{"compound": "Ti2TaMo3(010)", "space_group": "Cmmm, No. 65", "system": "film thickness 4.6 Å", "method": "PBEsol", "workfunction [eV]": 4.67}
{"compound": "tin (Sn)", "system": "(110)-cut slab, ~12 Å thick, outermost Sn replaced by In", "method": "PBEsol", "workfunction [eV]": 3.95}
{"compound": "PtPdGeSi(010)", "space_group": "Pmc2_1, No. 26", "system": "film thickness 18.3 Å", "method": "PW91", "workfunction [eV]": 4.15}
{"compound": "ZrTi3N4(010)", "space_group": "C2/m, No. 12", "system": "film thickness 7.6 Å", "method": "PBE", "workfunction [eV]": 2.59}
{"compound": "SrPd2As2", "space_group": "P4/nmm", "system": "(100) surface, 9.0 Å film", "method": "optB86b-vdW", "workfunction [eV]": 4.15}
{"compound": "Th2SiGe(010)", "space_group": "Pmc2_1, No. 26", "system": "film thickness 17.6 Å", "method": "r2SCAN", "workfunction [eV]": 3.34}
{"compound": "TaZrS4", "space_group": "P2/m, No. 10", "system": "ultrathin sheet, 1L", "method": "PBEsol", "workfunction [eV]": 5.32}
{"compound": "Li2AgPb", "system": "(110)-cut slab, ~9 Å thick, outermost Pb replaced by Sb", "method": "LDA", "remark": "doubtful", "workfunction [eV]": 4.13}
{"compound": "Ta2PdS6", "space_group": "C2/m, No. 12", "system": "ultrathin sheet, 1L", "method": "rev-vdW-DF2", "workfunction [eV]": 5.68}
{"compound": "FeSi-type ruthenium monosilicide(001)", "space_group": "P2_13, No. 198", "system": "film thickness 9.4 Å", "method": "PBE", "workfunction [eV]": 4.51}
{"compound": "NdRh2Si2(100)", "space_group": "I4/mmm, No. 139", "system": "film thickness 8.1 Å", "method": "optB88-vdW", "workfunction [eV]": 3.94}
{"compound": "MnP-type palladium monogermanide(010)", "space_group": "Pnma, No. 62", "system": "film thickness 7.2 Å", "method": "PBE", "workfunction [eV]": 4.48}
{"compound": "WMoSi4(100)", "space_group": "C2/m, No. 12", "system": "film thickness 3.9 Å", "method": "PBE", "workfunction [eV]": 4.47}
{"compound": "AgCuSn(001)", "space_group": "I4/mmm, No. 139", "system": "film thickness 18.9 Å", "method": "r2SCAN", "workfunction [eV]": 4.44}
{"compound": "NbTe4", "space_group": "P4/mcc", "system": "(110) surface, 14.0 Å film", "method": "PBEsol", "workfunction [eV]": 4.01}
{"compound": "VWN2(100)", "space_group": "Imm2, No. 44", "system": "film thickness 8.4 Å", "method": "r²SCAN+SOC", "workfunction [eV]": 4.58}
{"compound": "TiVO4(100)", "space_group": "Cmmm, No. 65", "system": "film thickness 12.8 Å", "method": "LDA", "workfunction [eV]": 5.91}
{"compound": "Ge4SSe3", "system": "neutral vacant Ge site (VGe) (next to 2 S and 3 Se) in a sheet, periodic cell with 32 atoms", "method": "PBE", "workfunction [eV]": 4.76}
{"compound": "Zn2PI", "system": "neutral vacant I site (VI) in a sheet, periodic cell with 36 atoms", "method": "PBE", "workfunction [eV]": 4.71}
{"compound": "Fe2CoNi(001)", "space_group": "Cmcm, No. 63", "system": "film thickness 6.1 Å", "method": "PBEsol", "workfunction [eV]": 4.93}
{"compound": "Li4NiPdAs4(100)", "space_group": "C2/m, No. 12", "system": "film thickness 18.9 Å", "method": "PBEsol", "workfunction [eV]": 3.37}
{"compound": "AgCuAu2Sn2", "space_group": "Immm", "system": "(100) surface, 4.0 Å film", "method": "PBE", "workfunction [eV]": 4.09}
{"compound": "MoAsI", "space_group": "R3m, No. 160", "system": "ultrathin sheet, 2-layer stack", "method": "PBE+D3(BJ)", "remark": "doubtful", "workfunction [eV]": 5.32}
{"compound": "CoNiSi4(001)", "space_group": "C2/m, No. 12", "system": "film thickness 6.4 Å", "method": "r2SCAN", "workfunction [eV]": 5.01}
{"compound": "indium bismuthide (InBi)", "space_group": "P6_3/mmc, No. 194", "system": "(10-10) surface, film thickness 3.6 Å", "method": "PBE+D3(BJ)", "workfunction [eV]": 4.19}
{"compound": "AgRu", "space_group": "P-6m2", "system": "(11-20) surface, 5.4 Å film", "method": "RPBE", "workfunction [eV]": 4.38}
{"compound": "TaWSi4(010)", "space_group": "Cmmm, No. 65", "system": "film thickness 8.0 Å", "method": "PW91", "workfunction [eV]": 4.30}
{"compound": "Ta2NbN3", "space_group": "P-62m", "system": "(10-10) surface, 9.0 Å film", "method": "optB88-vdW", "workfunction [eV]": 4.66}
{"compound": "Ga4Te2SeS", "system": "Ge at the Ga position (GeGa) (next to 1 Ga, 1 S and 2 Te) in a sheet, 12.5% Ge-doped", "method": "LDA", "workfunction [eV]": 3.98}
{"compound": "TaZrCu(100)", "space_group": "I4mm, No. 107", "system": "film thickness 8.6 Å", "method": "PBEsol", "workfunction [eV]": 3.93}
{"compound": "HfZr2N3(001)", "space_group": "I4/mmm, No. 139", "system": "film thickness 6.9 Å", "method": "r2SCAN", "workfunction [eV]": 1.96}
{"compound": "PdNi", "system": "(110)-cut slab, approximately 9 Å thick, {100} in cubic notation, with ruthenium replacing the outermost palladium", "method": "r2SCAN", "workfunction [eV]": 4.90}